First-principles data

optB88-vdW//r2SCAN+rVV10 run on wurtzite CoO(0001) with 5.7 bridging OH per nm² (a model of cobalt's native oxide), reaction HfCl4 → HfCl3* + Cl* at a full inhibitor layer of acetylacetone (enol) (bound by Hacac + OH* → C5H7O2* + H2O; 2.8 per nm²), 1.40 nm² cell (remark: not checked against measurements; an unconfirmed saddle; this method nearly closes the oxide's gap) finished: ΔETS (vs. separated reactants) = -2.47 eV, transition-state energy difference between the inhibited and uninhibited surfaces (inhibited − uninhibited, each at its best site) = 0.09 eV